Compound; Symmetry; Case; Functional; Mean atomic volume [A^3/atom]
W2AgLaO8; I-4, #82; uniaxial strain ∥ [110]: +1%; r²SCAN; 14
GaNi5P; P4/mmm, #123; -1% isotropic strain within the (100) plane; LDA; 11